Calculated properties

crystal & system & theory & remark & magnitude of the electrostatic potential step across a lone GaSe-type In2SeTe layer on this lattice [V] & change in the electrostatic potential offset (upper vacuum plateau minus lower) [mV] & 2D ferroelectric polarization (half the magnitude of the out-of-plane dipole change per area on switching) [pC/m] & interlayer binding energy (in AbbA CbbC stacking) [meV/Å²] & interlayer slip barrier out of AbbA CbbC stacking [meV per unit cell] & sliding barrier per area (out of AbbA CbbC stacking) [meV/Å²] \\
\hline
a bilayer of GaSe-type In2SeTe (Se-In-In-Te from the bottom) sliding from AbbA BaaB to AbbA CbbC stacking & sites lettered from the bottom, anions in capitals & r²SCAN+rVV10 & not checked against measurements & 0.290 & -1.2 & 0.005 & 14.62 & 20.51 & 1.372 \\